Computed values

Task: estimate the HSEsol result for PtAgRb₂Br₆ (space group P-1, no. 2).
Answer: computed smallest direct gap 1.03 eV, density 5.32 g/cm^3 and energy relative to the most stable decomposition products 67 meV/atom

Task: estimate the r2SCANh result for Al₃Zn₂As₃Te₂ (space group Imm2, no. 44).
Answer: computed smallest direct gap 2.18 eV, density 4.61 g/cm^3 and energy relative to the most stable decomposition products 34 meV/atom